La6Bi2As3Te (C2/m, monoclinic) | r²SCAN+rVV10 | Te-5s N(EF) per eV per Te atom: 0.001 | Te-5p N(EF) per eV per Te atom: 0.043
Sc2MgZr (R3m) | r²SCAN | Sc-3d N(EF) per eV per Sc atom: 0.86 | Zr-4d N(EF) per eV per Zr atom: 0.77
YCoIr2Ga4 (R-3m) | r²SCAN | Y-4d N(EF) per eV per Y atom: 0.63 | Co-3d N(EF) per eV per Co atom: 0.57 | Ir-5d N(EF) per eV per Ir atom: 0.44 | Ga-4s N(EF) per eV per Ga atom: 0.021 | Ga-4p N(EF) per eV per Ga atom: 0.23
BaB6 (Pm-3m, cubic) | r²SCAN | Ba-5d N(EF) per eV per Ba atom: 0.012 | B-2p N(EF) per eV per B atom: 0.009
Co2GeAs (P2_1/c, monoclinic) | r²SCAN | Co-3d N(EF) per eV per Co atom: 0.29 | Ge-4s N(EF) per eV per Ge atom: 0.015 | Ge-4p N(EF) per eV per Ge atom: 0.082 | As-4s N(EF) per eV per As atom: 0.017 | As-4p N(EF) per eV per As atom: 0.085
La3Zn2Al3 (Cmcm, orthorhombic) | r²SCAN | La-5d N(EF) per eV per La atom: 0.60 | La-4f N(EF) per eV per La atom: 0.050 | Zn-3d N(EF) per eV per Zn atom: 0.008 | Al-3p N(EF) per eV per Al atom: 0.18
HfAu4 (I4/m) | r²SCAN | Hf-5d N(EF) per eV per Hf atom: 0.46 | Au-5d N(EF) per eV per Au atom: 0.056
NiCuAl (P6_3/mmc, hexagonal) | r²SCAN | Ni-3d N(EF) per eV per Ni atom: 0.50 | Cu-3d N(EF) per eV per Cu atom: 0.11 | Al-3p N(EF) per eV per Al atom: 0.37
TmFe6Ge6 (Immm, orthorhombic) | r²SCAN | Tm-5d N(EF) per eV per Tm atom: 0.46 | Fe-3d N(EF) per eV per Fe atom: 0.48 | Ge-4s N(EF) per eV per Ge atom: 0.034 | Ge-4p N(EF) per eV per Ge atom: 0.15
La3InSe2 (Immm) | r²SCAN+rVV10 | La-5d N(EF) per eV per La atom: 0.35 | La-4f N(EF) per eV per La atom: 0.060 | In-5s N(EF) per eV per In atom: 0.003 | In-5p N(EF) per eV per In atom: 0.38 | Se-4p N(EF) per eV per Se atom: 0.037
La2PtAl6Si4 (R-3m) | r²SCAN | La-5d N(EF) per eV per La atom: 0.49 | La-4f N(EF) per eV per La atom: 0.064 | Pt-5d N(EF) per eV per Pt atom: 0.084 | Al-3p N(EF) per eV per Al atom: 0.14 | Si-3p N(EF) per eV per Si atom: 0.14
In3Te (P6_3/mmc, hexagonal) | r²SCAN+rVV10 | In-5s N(EF) per eV per In atom: 0.092 | In-5p N(EF) per eV per In atom: 0.29 | Te-5s N(EF) per eV per Te atom: 0.047 | Te-5p N(EF) per eV per Te atom: 0.29
Ni4GeB (C2/c, monoclinic) | r²SCAN | Ni-3d N(EF) per eV per Ni atom: 0.59 | Ge-4s N(EF) per eV per Ge atom: 0.065 | Ge-4p N(EF) per eV per Ge atom: 0.28 | B-2p N(EF) per eV per B atom: 0.24
NbV4Ir5 (P4/mmm, tetragonal) | r²SCAN | Nb-4d N(EF) per eV per Nb atom: 0.78 | V-3d N(EF) per eV per V atom: 1.09 | Ir-5d N(EF) per eV per Ir atom: 0.36
ScZr2TiN4 (P2/m, monoclinic) | r²SCAN | Sc-3d N(EF) per eV per Sc atom: 0.28 | Zr-4d N(EF) per eV per Zr atom: 0.50 | Ti-3d N(EF) per eV per Ti atom: 1.02 | N-2p N(EF) per eV per N atom: 0.10
La4Si2Sb (I-42d) | r²SCAN | La-5d N(EF) per eV per La atom: 1.33 | La-4f N(EF) per eV per La atom: 0.098 | Si-3p N(EF) per eV per Si atom: 0.16 | Sb-5s N(EF) per eV per Sb atom: 0.010 | Sb-5p N(EF) per eV per Sb atom: 0.095
ScZn2 (Imma) | r²SCAN | Sc-3d N(EF) per eV per Sc atom: 1.00 | Zn-3d N(EF) per eV per Zn atom: 0.012
LaMgAuZn2 (Imm2) | r²SCAN | La-5d N(EF) per eV per La atom: 1.13 | La-4f N(EF) per eV per La atom: 0.13 | Au-5d N(EF) per eV per Au atom: 0.065 | Zn-3d N(EF) per eV per Zn atom: 0.007
HfTaTe4 (P2/m, monoclinic) | r²SCAN+rVV10 | Hf-5d N(EF) per eV per Hf atom: 0.57 | Ta-5d N(EF) per eV per Ta atom: 1.17 | Te-5s N(EF) per eV per Te atom: 0.006 | Te-5p N(EF) per eV per Te atom: 0.21
Co8Rh2Pt (C2/m, monoclinic) | r²SCAN | Co-3d N(EF) per eV per Co atom: 0.74 | Rh-4d N(EF) per eV per Rh atom: 0.66 | Pt-5d N(EF) per eV per Pt atom: 0.33
La2Zn5In3 (Ibam, orthorhombic) | r²SCAN | La-5d N(EF) per eV per La atom: 0.65 | La-4f N(EF) per eV per La atom: 0.081 | Zn-3d N(EF) per eV per Zn atom: 0.008 | In-5s N(EF) per eV per In atom: 0.024 | In-5p N(EF) per eV per In atom: 0.29
η-Ti3NiAl2N | r²SCAN | Ti-3d N(EF) per eV per Ti atom: 0.53 | Ni-3d N(EF) per eV per Ni atom: 0.17 | Al-3p N(EF) per eV per Al atom: 0.12 | N-2p N(EF) per eV per N atom: 0.021
Ho3Ag3Ga8 (Immm, orthorhombic) | r²SCAN | Ho-5d N(EF) per eV per Ho atom: 0.39 | Ag-4d N(EF) per eV per Ag atom: 0.048 | Ga-4s N(EF) per eV per Ga atom: 0.029 | Ga-4p N(EF) per eV per Ga atom: 0.12
HfZnAl (P-6m2) | r²SCAN | Hf-5d N(EF) per eV per Hf atom: 0.68 | Zn-3d N(EF) per eV per Zn atom: 0.017 | Al-3p N(EF) per eV per Al atom: 0.12
Nb14WGa (P4/mmm, tetragonal) | r²SCAN | Nb-4d N(EF) per eV per Nb atom: 1.06 | W-5d N(EF) per eV per W atom: 0.69 | Ga-4s N(EF) per eV per Ga atom: 0.11 | Ga-4p N(EF) per eV per Ga atom: 0.33
Sr3Pd3In (Cmcm, orthorhombic) | r²SCAN | Sr-4d N(EF) per eV per Sr atom: 0.43 | Pd-4d N(EF) per eV per Pd atom: 0.23 | In-5s N(EF) per eV per In atom: 0.056 | In-5p N(EF) per eV per In atom: 0.93
Al12Si (Im-3) | r²SCAN | Al-3p N(EF) per eV per Al atom: 0.28 | Si-3p N(EF) per eV per Si atom: 0.18
La6PtGa2 (P-62m, hexagonal) | r²SCAN | La-5d N(EF) per eV per La atom: 0.71 | La-4f N(EF) per eV per La atom: 0.086 | Pt-5d N(EF) per eV per Pt atom: 0.15 | Ga-4s N(EF) per eV per Ga atom: 0.011 | Ga-4p N(EF) per eV per Ga atom: 0.24
MgTi3Zn6 (P2_1/m, monoclinic) | r²SCAN | Ti-3d N(EF) per eV per Ti atom: 0.80 | Zn-3d N(EF) per eV per Zn atom: 0.009
Pd6AuAl2 (C2/m) | r²SCAN | Pd-4d N(EF) per eV per Pd atom: 0.27 | Au-5d N(EF) per eV per Au atom: 0.096 | Al-3p N(EF) per eV per Al atom: 0.30
FeNi2Cu (P4/mmm) | r²SCAN | Fe-3d N(EF) per eV per Fe atom: 0.65 | Ni-3d N(EF) per eV per Ni atom: 0.53 | Cu-3d N(EF) per eV per Cu atom: 0.19
RuPd3In4 (P4/mmm, tetragonal) | r²SCAN | Ru-4d N(EF) per eV per Ru atom: 0.56 | Pd-4d N(EF) per eV per Pd atom: 0.19 | In-5s N(EF) per eV per In atom: 0.043 | In-5p N(EF) per eV per In atom: 0.23